First-principles data

Li₂Zr(CN₂)₃ [R3̄c] | hybrid DFT (HSE06) | calculated least direct gap: 3.45 eV
olivine-type Ca₂SnS₄ | hybrid DFT (HSE06) | calculated least direct gap: 3.44 eV
CsLiZnSe2 [I-4m2] | hybrid DFT (HSE06) | calculated least direct gap: 3.07 eV
NH₄ClO₃ [R3m] | hybrid DFT (HSE06) | calculated least direct gap: 7.05 eV
TlC₂O₂ [C2/m] | hybrid DFT (HSE06) | calculated least direct gap: 2.83 eV
octalithium stannate [R3̄] | hybrid DFT (HSE06) | calculated least direct gap: 6.03 eV | density: 3.46 g/cm³ | energy above competing phases: -18 meV/atom
KZn(SO₄)Cl [P2₁] | DFT (r2SCAN) | calculated least direct gap: 5.57 eV
AuSiAs [Cc] | hybrid DFT (HSE06) | calculated least direct gap: 0.80 eV
(HF)(NF₃) [Cmc2₁] | hybrid DFT (HSE06) | calculated least direct gap: 9.03 eV
CsCuS4 [C2/c] | hybrid DFT (HSE06) | calculated least direct gap: 2.30 eV
LiBiSe₂ [Fd3̄m] | hybrid DFT (HSE06) | calculated least direct gap: 2.24 eV
LaPaN₂Se [Cm] | hybrid DFT (HSE06) | calculated least direct gap: 2.67 eV
Fr₂GeF₆ [Fm3̄m] | hybrid DFT (HSE06) | calculated least direct gap: 8.25 eV | density: 5.20 g/cm³ | energy above competing phases: -79 meV/atom
MoO₃·2H₂O [C2/m] | hybrid DFT (HSE06) | calculated least direct gap: 4.83 eV
Li₂TlInO₄ [I4̄m2] | hybrid DFT (HSE06) | calculated least direct gap: 2.91 eV
Zr₂HS₃Br₃ [Cm] | hybrid DFT (HSE06) | calculated least direct gap: 2.56 eV
K₂PbGeI₆ [Pc] | hybrid DFT (HSE06) | calculated least direct gap: 2.52 eV
Ba2VN3 [Cmce] | hybrid DFT (HSE06) | calculated least direct gap: 2.44 eV
LiLaMo₃O₈ [P3m1] | DFT (LDA) | calculated least direct gap: 1.29 eV
TiOsIrGa [F4̄3m] | DFT (r2SCAN) | calculated least direct gap: 0.40 eV
CsGeF₃ [P2₁/m] | DFT (r2SCAN) | calculated least direct gap: 4.25 eV
InGa₂Se₂S [P1] | hybrid DFT (HSE06) | calculated least direct gap: 1.82 eV
antimony(III) phosphate [Cm] | hybrid DFT (HSE06) | calculated least direct gap: 5.43 eV | density: 4.07 g/cm³ | energy above competing phases: 11 meV/atom; vs measured: SbPO4 (P21/m): density = 4.45 g/cm³ (X-ray density)
NaAu(CN)2 [R-3m] | hybrid DFT (HSE06) | calculated least direct gap: 3.21 eV | calculated band gap with spin-orbit coupling: 2.95 eV